Simulation summary

An O atom (bonded to 1 In and 3 Ga; to 3 Ga without the defect; 3.44 Å from the defect) at an O vacancy (charge +2; the missing O was bonded to 2 In and 2 Zn; nearest metals In at 1.8 Å, Zn at 2.0 Å, Zn at 2.3 Å, In at 3.0 Å and Ga at 3.3 Å) in In-Ga-Zn oxide (amorphous, 2:3:1 metal atomic ratio) was studied in r²SCAN (remark: such values missed their lab check; a learned potential made the glass), where its C_Q(¹⁷O) equals 2.86 MHz and its quadrupolar asymmetry equals 0.62.
Within PBEsol ΔSCF on r2SCAN+rVV10 geometries, a Ti atom (in C8H25N4Ti; bonded to 4 N, and to O of the surface) of reacted Ti(NMe2)4 (turned into C8H25N4Ti (with H from the slab, on O)) on hydroxylated anatase TiO2(001) at a terminal OH coverage of 4.7 nm⁻² (coverage 0.78 per nm²) (remark: not checked against measurements; the real surface's full reconstruction is left out; other products may be lower; less sure for a transition metal in a compound) is found to have a core-level Ti 2p3/2 binding-energy shift (relative to Ti bonded to 4 N in gaseous Ti(NMe2)4) of 1.15 eV.